Computed values

ωB97X-D3(BJ) predicts that gaseous Si(NMe2)2(OEt)⁺ (singlet, cation of: bis(dimethylamido)(ethoxo)silicon) has a distance from central Si to ligand N of 1.650 Å, a Si–O distance of 1.576 Å, a ∠N–Si–N of 123 deg, a smallest N–Si–O valence angle of 116 deg and a max. bond angle N-Si-O of 122 deg.

B3LYP-D4/C-PCM predicts that the intermediate in the aqueous cleavage of the Si-N bond of Si(OH)3-NH2 (a cluster model of silicon nitride) by H3PO4 (4 further explicit waters, etchant at 1 mol/L, associative path; at this point: adduct) has a d(Si–N) for the bond to the leaving group of 1.950 Å.

B3LYP-D4/C-PCM predicts that the fifth transition state in the aqueous cleavage of the Si-N bond of Si(NH2)3-NHSiH3 (a cluster model of silicon nitride) by HF with HCl (3 further explicit waters, etchant at 1 mol/L, its parts already together, associative path; at this point: H transfer) has a d(Si–N) for the bond to the leaving group of 1.978 Å and a magnitude of the unstable-mode frequency of 1019 cm-1.

B3LYP-D4/C-PCM gives the fifth transition state in the aqueous cleavage of the Si-N bond of Si(NH2)2(OH)-NHSiH3 (a cluster model of silicon nitride) by water (helped by H2PO4⁻) (3 further explicit waters, etchant at 1 mol/L, associative path; at this point: Si-O breaks) a d(Si–N) for the bond to the leaving group of 1.725 Å and a magnitude of the unstable-mode frequency of 40 cm-1.

B3LYP-D4/C-PCM predicts that the first transition state in the aqueous cleavage of the Si-N bond of Si(NHSiH3)(NH2)2-NH2 (a cluster model of silicon nitride) by OH⁻ (3 further explicit waters, etchant at 1 mol/L, associative path; at this point: Si-O forms) has a d(Si–N) for the bond to the leaving group of 1.730 Å, a magnitude of the unstable-mode frequency of 154 cm-1, a r(Si–O, forming) of 2.468 Å and an angle between the incoming and leaving groups at the reaction center of 82 deg.

B3LYP-D4/C-PCM gives the third transition state in the aqueous cleavage of the Si-N bond of Si(CH3)(NH2)2-NHSiH3 (a cluster model of SiCN) by HF with H3O⁺ (3 further explicit waters, etchant at 1 mol/L, its parts already together, associative path; at this point: H transfer) a d(Si–N) for the bond to the leaving group of 1.817 Å and a magnitude of the unstable-mode frequency of 942 cm-1.

ωB97X-D3(BJ) predicts that the reactant complex of the gas-phase reaction Si(CH3)3(N(CH3)2) + Si(NH2)(OSiH3)3 → Si(CH3)3(NHSi(OSiH3)3) + HN(CH3)2 (singlet; second reactant: a molecular model of an amino group on oxide; surface modeled: silicon oxynitride) has a r(Si–N) of the scissile bond of 1.75 Å, a Mayer bond order of the reaction's scissile Si–N bond of 0.95, a r(H–N) of the scissile bond of 1.02 Å, a Mayer bond order of the reaction's scissile H–N bond of 0.91, a Si–N distance (bond formed in the reaction) of 3.93 Å and a MBO of the Si–N bond that forms in the reaction of 0.00.

B3LYP-D4/C-PCM predicts that the third transition state in the aqueous cleavage of the Si-N bond of Si(NH2)3-N(SiH3)2 (a cluster model of silicon nitride) by two HF (3 further explicit waters, etchant at 1 mol/L, its parts already together, associative path; at this point: Si-F forms) has a d(Si–N) for the bond to the leaving group of 1.766 Å, a magnitude of the unstable-mode frequency of 108 cm-1, a r(Si–F, forming) of 2.445 Å and an angle between the incoming and leaving groups at the reaction center of 172 deg.

B3LYP-D4/C-PCM gives the first intermediate in the aqueous cleavage of the Si-N bond of Si(OH)3-NH2 (a cluster model of silicon nitride) by water (6 further explicit waters, in pure water, associative path; at this point: adduct) a d(Si–N) for the bond to the leaving group of 1.950 Å.

B3LYP-D4/C-PCM gives the fourth transition state in the aqueous cleavage of the Si-N bond of Si(NH2)2(OH)-NHSiH3 (a cluster model of silicon nitride) by H2SO4 (3 further explicit waters, etchant at 1 mol/L, its parts already together, associative path; at this point: H transfer) a d(Si–N) for the bond to the leaving group of 1.798 Å and a magnitude of the unstable-mode frequency of 934 cm-1.

B3LYP-D4/C-PCM gives the third transition state in the aqueous cleavage of the Si-N bond of Si(OH)3-NHSiH3 (a cluster model of silicon nitride) by NH2OH (by its O) (3 further explicit waters, etchant at 1 mol/L, associative path; at this point: Si-N breaks) a d(Si–N) for the bond to the leaving group of 2.480 Å and a magnitude of the unstable-mode frequency of 154 cm-1.

B3LYP-D4/C-PCM predicts that the sixth transition state in the aqueous cleavage of the Si-N bond of Si(NHSiH3)2(NH2)-NH2 (a cluster model of silicon nitride) by water (helped by H3PO4) (3 further explicit waters, etchant at 1 mol/L, associative path; at this point: Si-N breaks) has a d(Si–N) for the bond to the leaving group of 2.655 Å and a magnitude of the unstable-mode frequency of 74 cm-1.

B3LYP-D4/C-PCM gives the first intermediate in the aqueous cleavage of the Si-N bond of Si(NHSiH3)2(OH)-NHSiH3 (a cluster model of silicon nitride) by NH2OH (by its O) (3 further explicit waters, etchant at 1 mol/L, associative path; at this point: adduct) a d(Si–N) for the bond to the leaving group of 1.752 Å.

B3LYP-D4/C-PCM gives the fourth transition state in the aqueous cleavage of the Si-N bond of SiF3-N(SiH3)2 (a cluster model of silicon nitride) by water (helped by HF) (3 further explicit waters, etchant at 1 mol/L, associative path; at this point: H transfer) a d(Si–N) for the bond to the leaving group of 2.020 Å and a magnitude of the unstable-mode frequency of 401 cm-1.

B3LYP-D4/C-PCM gives the silicon nitride cluster model Si(NH2)3-NHSi(OH)3 in the second intermediate state of its Si–N bond-breaking reaction with H3PO4 in water (3 further explicit waters, etchant at 1 mol/L, associative path; at this point: adduct) a d(Si–N) for the bond to the leaving group of 1.988 Å, a new Si–O bond length of 1.629 Å and a new bond–leaving group bond angle of 89 deg.

B3LYP-D4/C-PCM gives the seventh intermediate in the aqueous cleavage of the Si-N bond of Si(NH2)F2-NHSiH3 (a cluster model of silicon nitride) by water (helped by H3PO4) (3 further explicit waters, etchant at 1 mol/L, associative path; at this point: adduct) a d(Si–N) for the bond to the leaving group of 1.969 Å.